Formula & Symmetry & System & Method & Remark & Result \\
\hline
hydroxyl-terminated hexagonal La$_{2}$O$_{3}$(0001) with a surface OH density of 10.0 nm⁻² & - & C atom (in C6H18N3Ti; bonded to 3 H and N; one of 6 alike) of the adsorbed product of the step O-H* + Ti(NMe2)4 → O-Ti(NMe2)3* + HNMe2, θ = 0.83 nm⁻² & r2SCAN ΔSCF on r2SCAN+rVV10 geometries & its lab check passed, but had no case like this; one of several forms of this termination; the surface is metastable, as it has a lower form; the product may have lower forms; a little less sure, as it converged slowly & C 1s binding energy (referenced to the vacuum level of the adsorbate-free surface, calibrated to one measured line) 289.30 eV \\
hydroxylated m-HfO$_{2}$($\bar{1}$11) slab with 2.3 singly coordinated and 2.3 bridge-bonded OH groups per nm² of surface & - & C atom (bonded to O and Co; C-O 1.16 Å, C-Co 1.73 Å) of intact adsorbed Co(CO)3(NO), θ = 0.76 nm⁻² & PBEsol ΔSCF on r2SCAN+rVV10 geometries & not checked against measurements; a bond of the surface opens; less sure, as electrons probably drifted into a level that the hole pulls down & binding-energy shift ΔE$_{b}$ of the C 1s photoemission peak, taking C attached to both O and Co in gas-phase Co(CO)$_{3}$(NO) as zero -1.91 eV \\
amorphous gallium-zinc oxide (1:2 Ga:Zn) & - & O atom (bonded to 1 Ga and 2 Zn; 3.32 Å from the defect) at an O vacancy with one H 3.9 Å away (charge -1; as H on metal; the missing O was bonded to 4 Zn; the metals nearest to the vacant site are Zn at 1.6 Å, Zn at 1.8 Å, Zn at 1.9 Å, Zn at 2.1 Å and Zn at 2.9 Å) & LAK on r2SCAN geometries & such values missed their lab check; a learned potential made the glass; it may ionize in a larger cell; metals trap two of the electrons, and in HSE06 such forms are almost never as stable as charge +1 & ¹⁷O NMR quadrupolar coupling parameter C_Q 5.14 MHz \\
rutile titanium dioxide & - & Re-for-Ti substitution (ReTi), spin magnetic moments of 1 and 2 μB in charge states +2 and +1, respectively, metastable in charge state +1 & HSE06 hybrid DFT & depends on the cell's size; the host also self-traps holes; such barriers missed their lab check, and real ones can be far lower & classical h⁺ capture barrier (CCD curve crossing, q$_{initial}$ = +1) 0.56 eV; Marcus barrier height for hole trapping at the defect with charge +1 0.54 eV \\
amorphous indium-zinc oxide (2:1 In:Zn) & - & In atom (bonded to 6 O; 3.34 Å from the defect) at an O vacancy holding one H (charge -1; as H on metal; the missing O was bonded to 2 In and 2 Zn; nearest metals Zn at 1.8 Å, In at 1.8 Å, Zn at 2.3 Å, In at 2.3 Å and Zn at 3.3 Å) & HSE06 on r2SCAN geometries & such values missed their lab check, which had only other elements; a learned potential made the glass; the structure isn't a minimum in HSE06; it may ionize in a larger cell; metals trap two of the electrons, and in HSE06 such forms are almost never as stable as charge +1 & ¹¹⁵In quadrupolar coupling constant C_Q -320 MHz \\
4H-silicon carbide & - & B-for-Si substitution neighboring a vanadium-for-Si substitution, lowest formation energy configuration for each q & DD-r2SCAN & not checked against measurements & relaxation volume in charge state 0 -4.5 Å^3; rate of change of formation energy with (001) in-plane biaxial tensile strain at charge 0 104 meV/%; rate of change of the formation energy with uniaxial-stress tensile strain along [100], q = 0, lowest value over orientations 35 meV/%; rate of change of the formation energy with uniaxial-stress tensile strain along [100], q = 0, highest value over orientations 45 meV/% \\
oxygen-vacancy–nitrogen complex near the interface of an amorphous ZrO$_{2}$ film on amorphous Al$_{2}$O$_{3}$ & - & 0.1 Å deep in a-Al$_{2}$O$_{3}$, measured from interface 1 & HISS & one site in one model; includes a wider rearrangement of the stack; the same calculation in HSE06 missed its lab check & (+1/-1) charge transition level above the a-ZrO$_{2}$ VBM 3.13 eV \\
2×1-reconstructed (100) face of silicon with one hydrogen atom chemisorbed on every dimer atom & - & band of the torsion of CH3 bonded to C (mixed with the skeletal bend at N bonded to two C and Hf; 2 modes per cell) at the reacting site after the step Si-H* + Hf(NEt2)4 → Si-Hf(NEt2)3* + HNEt2, 1.2 nm² surface cell & DFT (PBEsol) & not checked against measurements; the product may have lower forms; less sure, as it couples to atoms that were held & IR intensity per cell from the dynamic dipole normal to the surface 0.1 km/mol \\
iron palladium & P4/mmm, #123 & cleavage along the (001) plane, L1_0 phase, Fe/Pd terminations, interlayer spacing of 1.86 Å at the cleavage plane & DFT (PBEsol) & not checked against measurements & relaxed cleavage energy (sum over both faces, 1×1 cell) 4.61 J m⁻²; sum of the unrelaxed surface energies of the two cleavage faces (γ$_{1}$ + γ$_{2}$) 4.67 J m⁻²; peak tensile stress in unrelaxed cleavage 30.6 GPa; displacement jump at peak traction 0.6 angstrom; unrelaxed cleavage energy per broken bond 0.52 eV \\
amorphous In-Ga oxide (In:Ga = 1:1) & - & O atom (bonded to 3 In and 1 Ga; to 3 In without the defect; 2.85 Å from the defect) at interstitial H (charge +1; as a hydroxyl; nearest metals Ga at 2.5 Å, In at 2.6 Å, Ga at 2.6 Å, Ga at 2.7 Å and In at 2.8 Å) & HSE06 on r2SCAN geometries & such values missed their lab check; a learned potential made the glass; includes a lasting rearrangement of the glass & ¹⁷O NMR quadrupolar coupling parameter C_Q 2.11 MHz \\
aqueous-phase reaction of H2O with SiH$_{2}$(SiH$_{3}$)-SiH$_{3}$ (Si cluster model) that breaks the Si-Si bond & - & direct path (no adduct), 1 extra explicit water, pure water & ωB97M-V/SMD//B3LYP-D4 & this method missed its lab check & gas-phase electronic contribution to the activation free energy at 25 °C 160.5 kJ/mol; implicit solvation contribution to the free energy barrier at 25 °C -39.6 kJ/mol; zero-point component ΔE$_{ZPE}$ of the Gibbs activation energy at 25 °C 1.4 kJ/mol; thermal enthalpy term in the activation free energy at 25 °C -2.7 kJ/mol; entropy term (-TΔS) of the free energy barrier at 25 °C 38.8 kJ/mol \\
zinc-blende-type ZnO alloyed with Zr, with cation-site fractions of 4.17% Zr and 4.17% compensating vacancies & - & fully relaxed Zn$_{44}$Zr$_{2}$O$_{48}$ supercell, one special quasi-random structure & DFT-LDA & not checked against measurements & ΔE vs. wurtzite (B4) -2.9 meV per formula unit \\
SiHCl$_{2}$/PtSi(011) (b < a < c setting, Si-terminated) with 17.7 Pt/nm² preadsorbed & - & supercell area of 1.58 nm² & rev-vdW-DF2 & an adsorbed state may be short-lived & Bader net charge Q$_{ads}$ 0.47 e; ΔΦ$_{ads}$ -0.07 eV; upper end of the adsorbate's harmonic vibrational spectrum 2143 cm⁻¹ \\
interstitial W in amorphous HfAl$_{2}$O$_{5}$ & - & ground-state site in each structural model, averaged over models & r2SCAN meta-GGA & not checked against measurements; a learned potential made the glass & (5+/4+) thermodynamic transition level above the valence band edge 1.56 eV; (4+/3+) thermodynamic transition level above the valence band edge 2.58 eV; (3+/2+) thermodynamic transition level above the valence band edge 2.99 eV; (2+/0) thermodynamic transition level above the valence band edge 3.19 eV \\
bare Al(111) surface & - & O atom (bonded to N, and to Al of the surface) of intact adsorbed N2O, θ = 0.91 nm⁻² & PBEsol ΔSCF on r2SCAN+rVV10 geometries & not checked against measurements; at best metastable, as a reacted form is lower & O 1s BE shift (after adding the work function of the surface without adsorbates, reference: O attached to N in N$_{2}$O vapor) -6.42 eV \\
monoclinic gallium(III) oxide & - & F-for-O substitution neighboring a Li-for-Ga substitution (FO–LiGa), charge 0, spin 1/2, on the Ga site with 4 O at a mean 1.84 Å and the O site with 3 Ga at a mean 1.91 Å, about C1 symmetry, nucleus: Ga with 4 O at 1.82 to 1.89 Å, 1.89 Å from the atom with the most spin & HSE06 hybrid DFT & the isotropic part lacks core polarization & A$_{iso}$(⁶⁹Ga) -81.2 MHz; axial hyperfine coupling constant b of ⁶⁹Ga (with A∥ = a + 2b) 1.35 MHz \\
clean (2×2)-reconstructed InAs(111)B surface & - & reaction HCl(g) → Cl* + H* (dissociative adsorption) at two atoms of one trimer (bare As and bare As), 1.92 nm² supercell & RPBE//r2SCAN+rVV10 & r2SCAN+rVV10 missed its lab check on barriers; a lower path may exist & E$_{a}$ from the adsorbed state 1.18 eV; ΔE$_{TS}$ with reactants at infinite separation as reference 1.18 eV; activation energy of the reverse reaction 0.05 eV \\
N2O adsorbed on Rh(111) precovered with 1.9 acac per nm² & - & 1.57 nm² cell, acac: acetylacetonate & rev-vdW-DF2 & this method missed its lab check on clean surfaces; the clean surface's cell may differ in width & adsorption energy difference from the bare surface (positive if weaker) -0.04 eV \\
gas-phase formation of YCl$_{2}$I and SiH$_{2}$ClI from YCl$_{3}$ and SiH$_{2}$I$_{2}$ via ligand exchange & - & - & ωB97M-V//ωB97X-D3(BJ) & not checked against measurements & activation enthalpy at 298 K relative to the separated reactants on the singlet surface 11.0 kJ/mol \\
c-indium(III) oxide & - & Mo-for-In substitution (MoIn), charge +2, spin 1/2, on the In site with 6 O at a mean 2.19 Å, about C2 symmetry, nucleus: In with 6 O at 2.11 to 2.29 Å, 3.39 Å from the atom with the most spin, mean of 2 alike & DD-PBE0 on HSE06 geometries & - & quadrupolar coupling constant C$_{Q}$ of ¹¹⁵In 129 MHz; ∫(ρ↑ − ρ↓) dV over the atom's Voronoi cell 0.010 electrons \\
aqueous oxidation of the Si-Sb bond of SiH2(OH)-SbH2 (a cluster model of antimony-doped silicon) by H2O2 with HF & - & one-step oxidation mechanism, with 3 additional explicit waters, etchant as a preformed complex at 1 M & ωB97M-V/SMD//B3LYP-D4 & this method missed its lab check & gas-phase electronic contribution to the activation free energy at 25 °C 17.1 kJ/mol; implicit solvation contribution to the free energy barrier at 25 °C 17.4 kJ/mol; zero-point component ΔE$_{ZPE}$ of the Gibbs activation energy at 25 °C 3.5 kJ/mol; thermal enthalpy term in the activation free energy at 25 °C -1.3 kJ/mol; entropy term (-TΔS) of the free energy barrier at 25 °C 54.7 kJ/mol \\
zinc-blende indium phosphide & - & C-for-P substitution neighboring a Cd-for-In substitution (CP–CdIn), charge -1, spin 1/2, about C3v symmetry, nucleus: P with 4 In at 2.55 to 2.61 Å, 3.93 Å from the atom with the most spin, mean of 3 alike & r2SCAN on HSE06 geometries & the isotropic part lacks core polarization & A$_{iso}$(³¹P) 47.6 MHz; dipolar ³¹P hyperfine coupling T (A∥ = A$_{iso}$ + 2T) 15.6 MHz \\
clean TiN(100) slab & - & Br atom (bonded to Ti of the surface) of reacted SiBr4 (split into Br3Si (on Ti) and Br (on Ti)), θ = 0.86 nm⁻² & r2SCAN on r2SCAN+rVV10 geometries & other products may be lower & Br Bader charge (ground state) -0.65 e; QTAIM charge of Br in the presence of the core hole, including the hole's charge 0.00 e; increase in the adsorbate's Bader electron population with the core hole (an overestimate of the charge transfer) 0.45 \\
WSe$_{2}$ (monolayer) & - & one impact of a neutral 35 eV Ar atom, normal incidence, impact line 0.51 Å from a top Se atom and 1.48 Å from a W atom 1.7 Å below the top, slab at 0 K, at peak force on the projectile & r2SCAN meta-GGA & not checked against measurements; one trajectory, not a mean & potential energy change ΔE$_{pot}$ from the resting slab and far-off projectile 21.42 eV \\